DFT results

amorphous InGaZnO4 (cooled at 270 K/ps), Zn atom (bonded to 4 O; 3.90 Å from the defect) at interstitial H (charge +1; as a hydroxyl; nearest metals Ga at 2.5 Å, Zn at 2.5 Å, Ga at 2.7 Å, Ga at 3.4 Å and In at 3.4 Å)
functional: r2SCAN
remark: not checked against measurements; a learned potential made the glass; without the cell's charged background, about 0.2 eV higher per unit of positive charge; with the core hole its sign may differ
initial-state ΔBE(Zn 1s) vs. the Zn mean in the defect-free film: 0.52 eV
initial-state Zn 1s core-level binding energy shift relative to the same atom in the defect-free structure: -0.01 eV